Computed values

amorphous Ga-Zn oxide (Ga:Zn = 2:1), O atom (bonded to 1 Ga and 2 Zn; 2.87 Å from the defect) at an O vacancy (charge 0; the missing O was bonded to 2 Ga and 2 Zn; nearest metals Ga at 1.6 Å, Ga at 1.8 Å, Zn at 2.5 Å, Zn at 2.6 Å and Zn at 2.8 Å); r²SCAN (remark: not checked against measurements; a learned potential made the glass; with the core hole its sign may differ); initial-state O 1s binding-energy shift (relative to its element's mean in the defect-free film): 0.01 eV; initial-state O 1s binding-energy shift (relative to the same atom without the defect): 0.27 eV